When the dissociation of adsorbed MoOI₂ into adsorbed MoOI and I on O-precovered Mo(110) (10.7 O atoms per nm²) (1.12 nm² cell) is calculated with RPBE//rev-vdW-DF2 (remark: the layer rearranges into a higher form than its reference, and a lower one may exist; an adsorbed state may be short-lived; the layer has a lower arrangement that the search missed; the barrier may be too high, as the path starts above the reactants' lowest state; no saddle, and the path may rise further), the E_max(proposed path) − E(adsorbed reactant) is 2.04 eV.
When Al in place of one Rh atom 1.8 Å below the Rh(100) surface is calculated with r2SCAN+rVV10 on rescaled rev-vdW-DF2 geometries (remark: the same calculation in rev-vdW-DF2 missed its lab check on pure metals), the E_f(Al_Rh) with respect to solid Al and Rh is -2.06 eV and the segregation energy E_seg with respect to the same type of site at a depth of 3.7 Å (negative if this site is favoured) is -0.33 eV.
We ran RPBE//rev-vdW-DF2 on the reaction SiH4* → SiH3* + H* on Ru(10-15) (remark: it probably has a faster way to split; no saddle, as the path falls straight to the products; a reactant or product has no intact minimum) and found that its energy of the highest point on the proposed path relative to the gas-phase reactant is -2.05 eV.
We ran PBE0-D3(BJ) on gaseous La(iPr-amd)3 (iPr-amd: N,N'-diisopropylacetamidinato) and found that its shortest La–N bond distance between the central atom and a ligand is 2.487 Å, its upper end of the range of central La to ligand N distances is 2.533 Å, its intrinsic atomic orbital charge on the central La is 1.21 e and its atoms-in-molecules (AIM) charge of the central La atom is 2.18 e.
When a Cl atom (bonded to Si, and to Hf of the surface) of intact adsorbed SiCl4 on amorphous HfO₂ bearing 6.7 OH groups per square nanometer (coverage 0.84 per nm²) is calculated with PBEsol ΔSCF on r2SCAN+rVV10 geometries (remark: not checked against measurements; one small patch, and a learned potential made the glass; at best metastable, as a reacted form is lower), the Cl 2p3/2 binding energy shift relative to Cl bonded to Si in gas-phase SiCl₄ is -3.58 eV.
We ran LAK on r2SCAN geometries on an In atom (bonded to 5 O and 1 H; to 5 O without the defect; 1.98 Å from the defect) at interstitial H (charge -1; as H on metal; nearest metals Zn at 1.7 Å, In at 2.0 Å, In at 2.6 Å, Zn at 3.0 Å and Ga at 3.1 Å) in amorphous mixed oxide of indium, gallium and zinc in the atomic proportions 1:2:1 (remark: such values missed their lab check, which had only other elements; a learned potential made the glass; usually not the lowest form at this charge; the sign means little, as η is near 1) and found that its C_Q(¹¹⁵In) is -142 MHz.
We ran HSE06 on O interstitial defect in amorphous InGaZnO₄, cooling rate = 270 K/ps (at a site where it rests at charge 0 as a peroxide ion, with O bonded to In at 2.17 Å, In at 2.23 Å, In at 2.24 Å, and O bonded to Ga at 1.90 Å, In at 2.25 Å, Fermi level at the conduction band minimum, against ½O2) (remark: a learned potential made the glass; not checked against measurements, and a related check on crystals missed; one site in one model) and found that its defect formation energy, q = 0 is 0.98 eV and its defect formation energy, q = -2 is -1.15 eV.
We ran ωB97M-V//ωB97X-D3(BJ) on gaseous YMeCl (name: chloro(methyl)yttrium) (remark: not checked against measurements) and found that its adiabatic electron affinity (AEA) is 1.19 eV.